When the Sn atom at the [12̄10]-axis symmetric tilt grain boundary on the (101̄3) plane of hcp Ru (replacing the least crowded ruthenium atom, one solute atom for every 0.67 nm²) is calculated with r²SCAN (remark: this method missed its lab check), the segregation energy from a substitutional site in bulk Ru (negative if bound) is -0.82 eV.